Simulation summary

Compound	Symmetry	System	Functional	Result
Ba₂TiRuO₆	#25	+1.5% shear, axes [010] and [100]	DFT (PBEsol)	mean nearest-neighbour distance 2.138 Å; shortest Ti nearest-neighbour distance 1.959 Å; longest Ti bond length in the first coordination shell 2.008 Å
tin(IV) oxide	#154	at the lattice parameters of TiO₂	DFT (PBEsol)	mean nearest-neighbour distance 1.957 Å; avg. NN distance at the Sn site (4 neighbors) 1.959 Å
VMoSe₄	#11	at the lattice parameters of WMoSe₄	PBE+D3(BJ)	mean nearest-neighbour distance 2.505 Å; avg. NN distance at the V site (8 neighbors) 2.664 Å
Pb₂SnNb₃O₉	#164	+1.6% equibiaxial strain in (0001), other strain components zero	DFT (r2SCAN)	mean nearest-neighbour distance 2.209 Å; shortest Sn nearest-neighbour distance 2.872 Å; longest Sn bond length in the first coordination shell 2.920 Å
vacancy-ordered double perovskite cesium hexaiodohafnate	-	+3% equibiaxial strain in (110), other strain components zero	DFT (PBEsol)	mean nearest-neighbour distance 3.111 Å; shortest Hf nearest-neighbour distance 2.833 Å; longest Hf bond length in the first coordination shell 2.841 Å
TiHfPTe₂	-	two-dimensional (2D) nanosheet	DFT (PBE)	mean nearest-neighbour distance 2.660 Å; thickness between the outermost atoms 6.537 Å; lattice constant a 3.731 Å; length of lattice vector b 6.475 Å; avg. NN distance at the Hf site (6 neighbors) 2.723 Å
SnGeS2	Cm	+1.5% biaxial strain in the (001) plane, other dimensions held	DFT (LDA)	mean nearest-neighbour distance 2.607 Å; longest S bond length in the first coordination shell 2.965 Å
nickelous oxide	#166	+2% uniaxial deformation along [112̄0], cell otherwise fixed	DFT (PBEsol)	mean nearest-neighbour distance 2.060 Å; shortest Ni nearest-neighbour distance 2.060 Å; longest Ni bond length in the first coordination shell 2.081 Å
α-disodium molybdate	-	+1% uniaxial deformation along [001], cell otherwise fixed	DFT (r2SCAN)	mean nearest-neighbour distance 1.948 Å; shortest Na nearest-neighbour distance 2.383 Å; longest Na bond length in the first coordination shell 2.411 Å
Hf3ZrS5Se3	Cm	+1% biaxial strain in the (100) plane, other dimensions held	r²SCAN+D3(BJ)	mean nearest-neighbour distance 2.582 Å; shortest Zr nearest-neighbour distance 2.563 Å; longest Zr bond length in the first coordination shell 2.694 Å
NiCu₃	#12	+2.25% equibiaxial strain in (001), other strain components zero	DFT (PBEsol)	mean nearest-neighbour distance 2.506 Å; shortest Cu nearest-neighbour distance 2.498 Å; longest Cu bond length in the first coordination shell 2.562 Å
WC-type niobium(III) nitride	-	+2.4% shear, axes [11̄00] and [112̄0]	DFT (PBEsol)	mean nearest-neighbour distance 2.206 Å; shortest N nearest-neighbour distance 2.206 Å; longest N bond length in the first coordination shell 2.225 Å
Ti₃P₂Te₃	#189	at the lattice parameters of Ti₃P₂Se₃	DFT (PBE)	mean nearest-neighbour distance 2.539 Å; avg. NN distance at the Te site (3 neighbors) 2.513 Å
Ni₃Cu₃Sn₂	#38	+3.6% equibiaxial strain in (001), other strain components zero	DFT (PBEsol)	mean nearest-neighbour distance 2.575 Å; shortest Cu nearest-neighbour distance 2.507 Å; longest Cu bond length in the first coordination shell 3.039 Å
GaB₃N₂As₂	#25	at the lattice parameters of GaB₃N₂P₂	rev-vdW-DF2	mean nearest-neighbour distance 1.606 Å; mean first-shell distance at the As site 1.909 Å
GaAlP2	P3m1	on the lattice of GaAlAs2	DFT (PBE)	mean nearest-neighbour distance 2.481 Å; avg. NN distance at the P site (4 neighbors) 2.486 Å